Calculated properties

| compound | symmetry | system | theory | density of states within about 0.4 eV of the Fermi energy [states/eV per atom] |
|---|---|---|---|---|
| Y5Ir4Pd | P4/mmm | - | DFT-r2SCAN | 0.454 |
| Cu3AsS4 | P-43m | Li substituting for Cu, 1 in 12 | DFT-r2SCAN | 0.332 |
| Al4Co2TaTi | Pmm2 | Mo_Ta defect, 1 in every 4 substituted | HISS+SOC | 0.208 |
| HfCo2Si2 | I4/mmm | Ga_Si defect, 1 in every 10 substituted | DFT-r2SCAN | 0.476 |
| Cd4NaAs3 | R-3m | - | DFT-r2SCAN | 0.056 |
| TaCaBa2O6 | C2/m | - | OFR2 | 0.882 |
| Ir5Ge7 | I4mm | - | DFT-HSE06 | 0.320 |
| Ni2TiSi6 | P-3m1 | Sc_Ti defect, 1 in every 4 substituted | DFT-HSE06 | 0.236 |
| AlWO4 | Cmmm | K_W defect, 1 in every 4 substituted | DFT-r2SCAN | 0.056 |
| InAgLaMg | F-43m | Pb_In defect, 1 in every 8 substituted | HLE17 | 1.032 |
| Al8Si | I4/mmm | Tl substituting for Al (next to 10 Al and 2 Si), 1 in 64 | DFT-r2SCAN | 0.379 |
| Mg6Sn5Bi | C2/m | Zn substituting for Sn (site 3 of 3), 1 in 10 | DFT-PBEsol | 0.395 |